Simulation summary

Within RPBE, B diffusion along the Σ = 9 (114)[1-10] symmetric tilt boundary in body-centered cubic W (remark: the same calculation in r2SCAN missed its lab check) is found to have an E_seg relative to the most stable bulk W site (negative = bound) of -3.87 eV.